Simulation summary

formula	case	functional	¹⁴N nuclear quadrupole coupling constant [MHz]	Voronoi atomic spin population ρ [electrons]
aluminium nitride (AlN)	substitutional Ge impurity at the Al site complexed with the Al vacancy, charge -1, spin 1/2, about Cs symmetry, nucleus: N with 4 Al at 1.89 to 1.91 Å, 2.87 Å from the atom with the most spin	r2SCAN on HSE06 geometries	0.09	0.038